Calculated properties

When Si: the Si(001) surface with 2 N, 1 O and 1 H added, and 1 Si removed, structure b2fb27 is calculated with our DFT code (PBEsol), the total energy change from the initial state is -1.57 eV. We ran VASP (PBE) on an impurity atom of carbon in the Al10Ga26N36 lattice and found that its energy of the defect level above the VB edge is 0.5734 eV, its base-10 logarithm of the hole capture coefficient is -5.47 cm³/s, its T_peak (DLTS) is 248 K and its radiative electron capture coefficient is 1.21 10⁻¹³ cm³/s. When Cd(IO3)2 in I-4 is calculated with r2SCAN+rVV10, the crystal density is 5.56 g/cc and the E_coh per atom is 2.94 eV atom⁻¹. In experiments on Cd(IO3)2 (phase not stated), the density is 6.43 g/cm³ (298 K). We ran VASP (PBEsol with hybrid band edges) on Ge, doped with 10^19.8 cm⁻³ Ga, grown at 820 °C and found that its log10 hole carrier concentration (cm-3) is 19.80, its log₁₀(compensating charge density/cm⁻³) is 12.18, its log₁₀ solid solubility (cm⁻³) is 20.60 and its thermodynamic supersaturation is -0.500 eV. We ran r2SCAN+rVV10 on orthorhombic PbCuAsS3 in Pmn21 and found that its electron density-of-states effective mass is 0.83 mₑ, its electron effective mass in the lightest direction is 0.31 mₑ, its m*e along the heaviest axis is 1.89 mₑ, its energy separation to the next conduction band at the CBM is 0.19 eV, its hole density-of-states effective mass is 1.22 mₑ and its lowest hole effective mass in any crystal direction is 0.42 mₑ. When the (110) surface plane of orthorhombic YIr in Cmcm is calculated with r2SCAN+rVV10, the workfunction is 2.59 eV. When the (010) surface plane of orthorhombic Y5IrPt2As2 in Cmcm is calculated with r2SCAN+rVV10, the E_surf is 0.85 J/m2. We ran HSE06, with the vacuum from r2SCAN+rVV10 on the (110) surface plane of orthorhombic AlGe14VO32 in Cmmm and found that its ionisation potential at the HSE06 level is 9.28 eV and its EA (HSE06) is 6.80 eV. We ran DFT-r2SCAN on monoclinic Ba2BiInO6 in C2/m and found that its r2SCAN high-frequency relative permittivity is 5.53. We ran DFT-r2SCAN on the (2-1-12) surface plane of trigonal MgAu8 in P-31m and found that its workfunction is 4.78 eV. When tetragonal Zn(NH2)2 in I-42d is calculated with DFT-HSE06, the theoretical Eg (direct) is 3.89 eV. We ran PET-MAD on the (010) surface plane of orthorhombic Th2Ru2Pb in Cmmm and found that its adsorption energy of intact N2 from a machine-learned potential, with geometries optimized by the same potential is -0.79 eV. When Sn–VO pair (threefold O site) in HfO2 at Δμ(O) = −2 eV is calculated with VASP (PBEsol, Makov-Payne), the first-electron trap depth is 1.80 eV, the optical ionisation energy of the first captured electron is 3.15 eV and the E_bind is 0.393 eV. We ran DFT-r2SCAN on tetragonal CuGaI4 in I-4 and found that its crystal density is 4.69 g/cc, its E_hull (compound itself excluded from the hull) is -28 meV atom⁻¹ and its E_coh per atom is 2.44 eV atom⁻¹. When tetragonal Cd4In3Ga5S16 in P-4 is calculated with DFT-HSE06, the theoretical energy band gap is 2.94 eV. When 3C-SiC, doped with 10^20.4 cm⁻³ Al, grown at 2000 °C with anion share 1 and 10^−1 bar of hydrogen, annealed at 1200 °C is calculated with VASP (PBEsol with hybrid band edges) (remark: hydrogen from H2 or its compound with the anion, whichever gives it the lower chemical potential), the log10 hole carrier concentration (cm-3) is 20.37, the acceptor ionization energy EA is 0.0839 eV and the thermodynamic supersaturation is 0.339 eV.